DFT results

| Formula | Space group | Method | Result |
|---|---|---|---|
| IO2F | P212121 | r2SCAN+rVV10 | C44 26.8 GPa; C55 24.5 GPa; C66 29.8 GPa |
| Sr2ZnBiN | P21/m | r2SCAN+rVV10 | C46 3.3 GPa |
| Ag4GeTe3 | Cc | r2SCAN+rVV10 | C11 55.8 GPa; C12 34.6 GPa; C13 34.4 GPa; C22 50.8 GPa; C23 31.2 GPa; C33 54.1 GPa |
| CoMoTeO6 | P21212 | r2SCAN+U+rVV10 | C11 178 GPa; C12 82.4 GPa; C13 34.7 GPa; C22 164 GPa; C23 18.2 GPa; C33 89.4 GPa |
| Y6GaTe3S2 | C2/m | r2SCAN+rVV10 | C46 22.8 GPa |
| MnIn12 | Im-3 | DFT (r2SCAN) | C11 59.5 GPa; C12 35.3 GPa; C44 11.5 GPa |
| Zr3Sn | Cmcm | DFT (r2SCAN) | C11 135 GPa; C12 77.7 GPa; C13 79.0 GPa; C22 181 GPa; C23 56.8 GPa; C33 198 GPa |
| LaYGe2 | Pmc21 | DFT (r2SCAN) | C11 126 GPa; C12 34.8 GPa; C13 57.7 GPa; C22 142 GPa; C23 46.0 GPa; C33 135 GPa |